DFT results

crystal	space group	case	theory	result
LuTi15Co16	Fm-3m	-	rVV10	average DOS within approximately ±0.4 eV of the Fermi level 1.052 states/eV per atom; spin polarization P close to the Fermi level 21.97 %; maximum local spin moment 0.957 Bohr magnetons
VMo2NbSe8	P-6m2, hexagonal	Vac(Se)⁰ center (site 1 of 4), periodic cell with 36 atoms	rVV10	average DOS within approximately ±0.4 eV of the Fermi level 0.421 states/eV per atom; spin polarization P close to the Fermi level -10.68 %; total spin moment ms of the cell 2.82 Bohr magnetons; maximum local spin moment 0.942 Bohr magnetons
TaNb2W8	C2/m, monoclinic	-	HSEsol	average DOS within approximately ±0.4 eV of the Fermi level 0.347 states/eV per atom
Sr3Fe2O4Cl2	I4/mmm, tetragonal	H(i)⁰ center, periodic cell with 33 atoms	DFT (PBEsol)	average DOS within approximately ±0.4 eV of the Fermi level 0.334 states/eV per atom; spin polarization P close to the Fermi level -75.06 %; total spin moment ms of the cell 18.48 Bohr magnetons; maximum local spin moment 2.936 Bohr magnetons
Nb2Mo3Se10	-	Fe substituting for Nb (site 2 of 2) in a sheet, 1 in 4	HSE06 hybrid DFT	average DOS within approximately ±0.4 eV of the Fermi level 0.064 states/eV per atom; spin polarization P close to the Fermi level -2.26 %; total spin moment ms of the cell 1 Bohr magnetons; maximum local spin moment 2.527 Bohr magnetons
YRuP	P-62m, hexagonal	Co(Ru) center, sublattice concentration 1/9	r2SCAN meta-GGA	average DOS within approximately ±0.4 eV of the Fermi level 0.348 states/eV per atom
Hf2Fe3Al	P63/mmc, hexagonal	Sc(Hf) center, sublattice concentration 1/12	DFT (PBEsol)	average DOS within approximately ±0.4 eV of the Fermi level 0.668 states/eV per atom; spin polarization P close to the Fermi level 3.14 %; total spin moment ms of the cell 19.73 Bohr magnetons; maximum local spin moment 1.434 Bohr magnetons
Ca2Cu7Al3	P2/m, monoclinic	In(Al) center (next to 2 Al and 6 Cu), sublattice concentration 1/6	DFT (PBEsol)	average DOS within approximately ±0.4 eV of the Fermi level 0.436 states/eV per atom